Simulation summary

[r²SCAN+rVV10] bare Ru(0001) surface, reaction HfCpCl3 → Hf(C5H5)Cl2* + Cl* (HfCpCl3 = trichloro(cyclopentadienyl)hafnium) at a full inhibitor layer of (dimethylamino)trimethylsilane (bound by SiMe3(NMe2) → SiC5H14N* + ½ H2; 1.9 per nm²), in-plane cell area 1.57 nm² (remark: not checked against measurements; the inhibitors move aside, over an unknown barrier): reaction energy to the adsorbed products, relative to the separated reactants = -1.34 eV
[rev-vdW-DF2] hydroxylated α-cristobalite SiO2(101) (single silanols, 4.9 OH/nm²), band of the antisymmetric C-H stretch of CH3 bonded to Ga (4 modes per cell) at the reacting site after the step O-H* + GaMe3 → O-GaMe2* + CH4, 1.6 nm² per periodic cell (remark: the product may have lower forms): average bond length for the stretching mode = 1.100 angstrom
[r2SCAN] amorphous InGaZnO4 of low density (5.53 g/cm³), O atom (bonded to 2 In and 2 Zn at 1.96 to 2.25 Å), defect-free, quenched sample 6 (remark: such values missed their lab check; a learned potential made the glass; the sign means little, as η is near 1): nuclear quadrupole coupling constant C_Q of ¹⁷O = 1.95 MHz, η_Q = 0.93
[RPBE//r²SCAN+rVV10] otherwise hydrogen-covered silicon (001)-(2×1) surface with SB steps in the rebonded configuration, reaction AsH2* + H* → AsH* + H2(g) (elimination from an adsorbed fragment; the group's H leaves with the other site's H) at two neighbouring rebonded atoms at a step's foot (Si-AsH2 and Si-H), in-plane supercell area 4.73 nm² (remark: not checked against measurements): ΔE_r at the best site identified, products at infinite separation = 0.94 eV
[HSE06] ferroelectric orthorhombic HfO2, migration of the copper interstitial, path: the lowest for long-range travel along one line, charge +2 (remark: not checked against measurements): migration energy ΔE_m = 2.06 eV, migration volume ΔV_m = ∂E_m/∂P = 2.2 Å3